Crystal	Symmetry	Case	Method	Remark	Result	lab value
CuPt-ordered AlGaAs2	-	neutral arsenic monovacancy (V_As) (next to 3 Al and 1 Ga), supercell of 64 atoms	DFT (r2SCAN)	doubtful	total spin moment ms of the cell 0.500 Bohr magnetons; largest atomic spin magnetic moment 0.077 Bohr magnetons	-
wurtzite CdSe	P63mc	(11-20) surface, 4.3 Å film	HSE06@PBE	-	calculated energy band gap 2.96 eV	bulk CdSe (hexagonal, P63mc): band gap 1.74 eV
In2Au4Rb(101) slab	I4/mcm, No. 140	9.1 Å thick film	PET-OMat-S (machine-learned potential)	-	γ_surf 0.40 J m-2	-
1T-TaSe2	-	selenium-site phosphorus (P_Se), doped with 25% phosphorus and biaxially strained by -2.25% in the (0001) plane	r2SCAN+rVV10	-	density of states within about 0.4 eV of the Fermi energy 0.374 states/eV per atom	-
Sn3VO8	Immm, No. 71	-	HSEsol	-	largest atomic spin magnetic moment 1.002 Bohr magnetons	-
In3P2Sb	P3m1	S substituting for Sb, under +2% of biaxial strain in the (0001) plane ({111} on the underlying cubic axes), 1 in 4	DFT (LDA)	doubtful: it includes the strain energy of another functional's geometry	substitutional energy -0.77 eV	-
beta-Ge3N4(0001) slab	-	6.2 Å thick film	DFT-PBE	-	ionisation energy 6.24 eV	-
Ca3BN3(110) slab	P4/mmm, No. 123	10.1 Å thick film	revPBE	-	calculated energy band gap 1.08 eV	-
Fe7Nb6	R-3m, No. 166	-	DFT (r2SCAN)	-	total magnetic moment per atom 1.12 μB per atom	-
Ta4NbC5	C2/m	-	DFT-PBE	-	minimum atomic pair distance r_min 2.216 Å	-
ZnMg4O5	R-3m, No. 166	neutral magnesium monovacancy (V_Mg) (site 2 of 2), supercell of 40 atoms	DFT-PBE	doubtful	calculated widest gap in the density of states around EF 3.117 eV	-
hcp Pt(10-10) slab	-	9.6 Å thick film	PET-MAD-S 1.6 (machine-learned potential)	-	γ_surf 1.21 J m-2	Pt (Fm-3m): mean surface energy 2.28 J/m² (solid at melting point)
TiSe2	-	sheet	DFT-PBEsol	-	vacuum work function 5.49 eV	-
Li2NbBiO6	R-3	(11-20) surface, 5.2 Å film	DFT-PBE	doubtful: it includes the strain energy of another functional's geometry	γ_surf 0.77 J m-2	-
B33 NiZr(010) slab	Cmcm, No. 63	20.0 Å thick film	DFT-PBE	-	vacuum work function 3.61 eV	-
Bi2Sb2SeTe5(010) slab	Cm, No. 8	8.6 Å thick film	DFT (r2SCAN)	doubtful: it includes the strain energy of another functional's geometry	γ_surf 0.28 J m-2	-
ilmenite (FeTiO3)	-	(10-11)-oriented surface, 8.3 Å thick film	HSEsol	doubtful: this k-mesh is coarse for a metal	conduction band minimum below the vacuum level 3.47 eV	-
Ba2SbVO6	Pm, No. 6	-	DFT-PBEsol	-	enthalpy of formation -2.30 eV atom⁻¹	-
Sn2GeSiO8	C2	-	r2SCAN+D3(BJ)-ATM	-	conduction-band effective mass 0.48 m0	-
W3NbS8	Pmm2, No. 25	sulfur-site tellurium (Te_S) (site 3 of 4), on 1 of 16 sublattice sites	PBE+D3(BJ)	-	substitutional energy 1.55 eV	-
Mo3WTa3	R3m, No. 160	tantalum-site scandium (Sc_Ta) (site 3 of 3), -2.25% biaxial strain in the (0001) plane, 1/12 doping	DFT-PBEsol	-	a 4.400 Å; unit-cell parameter c 20.00 Å; avg. dopant–NN distance (14 neighbors) 2.943 Å; relative change in mean atomic volume 0.280 %	-
CdMgO2	R-3m	(10-10) surface, 3.6 Å film	DFT-PBEsol	-	conduction band minimum below the vacuum level 4.52 eV	-
Al2NP	P3m1	(11-20) surface, 3.5 Å film	DFT (LDA)	-	ionisation energy 5.77 eV	-
VCrO3	R32, No. 155	chromium-site platinum (Pt_Cr), on 1 of 8 sublattice sites	PW91	-	calculated ε(lowest unoccupied) − ε(highest occupied) 0.000 eV	-
TiZrHf2N4(010) slab	C2/m, No. 12	6.3 Å thick film	DFT (r2SCAN)	-	γ_surf 2.90 J m-2	-
KMgNiO6I	P312	(11-20) surface, 5.2 Å film	DFT (r2SCAN)	-	ionisation energy 6.19 eV	-
Mg3CdZn2O6	P3m1	neutral Zn vacancy (site 1 of 2), 36-atom cell, from the pure elements	DFT-PBE	doubtful: it includes the strain energy of another functional's geometry	energy of formation 6.06 eV	-
hexagonal diamond Si(0001) slab	P63/mmc, No. 194	film thickness: 15.9 Å, termination: H	DFT-PBEsol	-	conduction band minimum below the vacuum level 3.69 eV	-
GaAuLi2	F-43m, No. 216	gallium-site germanium (Ge_Ga), on 1 of 8 sublattice sites	DFT (r2SCAN)	-	density of states within about 0.4 eV of the Fermi energy 0.285 states/eV per atom	-
cubic BaF2	Fm-3m	(111) surface, 18.0 Å film	HSE06@PBE	-	ionisation energy 9.00 eV	-
W3MoSi8	Immm	-	DFT-PBEsol	-	enthalpy of formation -0.49 eV atom⁻¹	-
wurtzite ZnS(11-20) slab	-	7.6 Å thick film	PBE+D3	-	ionisation energy 6.24 eV	ZnS (phase not stated): ionisation energy 7.5 eV